Calculated properties

ZnLa2Si3 [Fmmm] by r²SCAN → per-atom electron population of the occupied La(5d) states 2.4, EF-referenced center of mass of the occupied La 5d partial DOS -2.35 eV, per-atom electron population of the occupied La(4f) states 0.1, EF-referenced center of mass of the occupied La 4f partial DOS -2.01 eV, per-atom electron population of the occupied Zn(3d) states 9.9, EF-referenced center of mass of the occupied Zn 3d partial DOS -8.15 eV
KGe2Cl6 [C2/m] by r2SCAN+rVV10 → ⟨V_Bader⟩(K) 21.0 Å^3, ⟨V_Bader⟩(Ge) 16.8 Å^3, ⟨V_Bader⟩(Cl) 32.6 Å^3